Simulation summary

According to r²SCAN ΔSCF on HSE06 geometries, a Si atom (bonded to 3 Si at 2.35 to 2.41 Å; 0.0 Å from the defect's centre; 0.9 Å into the Si from the interface) at a Si dangling bond (backed by three Si, a model of the Pb1 centre) (charge -1; 0.9 Å into the Si from the interface) in a stack of Si(001)–SiO$_2$ interface model 2 (remark: atoms' shifts narrowly missed their lab check; one small model of the interface; the frozen core made Si's shifts 12% too large in test molecules) has a Si 2p binding energy shift with respect to the average in the interior of defect-free silicon of -1.49 eV.